compound, symmetry, theory, remark, energy of mixing from Ti2Cu and Ti2Cd in the I4/mmm structure [meV/atom]
Ti4CdCu, "Cmmm, no. 65", r2SCAN, doubtful: the cell and its end members may not have kept one structure, 57.27